Calculated properties

corundum (aluminum oxide), germanium-on-aluminum substitution, charge -2, spin 1/2, about C3 symmetry, nucleus: Al with 6 O at 1.84 to 2.00 Å, 4.52 Å from the atom with the most spin, mean of 3 alike / r2SCAN on HSE06 geometries (remark: this charge is never the stable one) / ²⁷Al C_Q: 2.33 MHz / Voronoi spin population of the atom: 0.002 electrons
wurtzite aluminum nitride in P63mc, aluminum vacancy neighboring a hydrogen interstitial defect, charge +1, spin 3/2, about Cs symmetry, nucleus: Al with 4 N at 1.87 to 1.88 Å, 1.88 Å from the atom with the most spin, mean of 2 alike, the lower in isotropic coupling's size of 2 such / DD-PBE0 on HSE06 geometries (remark: a state with opposed spins is lower; the ground state is unsure; the sign means little, as η is near 1) / ²⁷Al C_Q: -3.17 MHz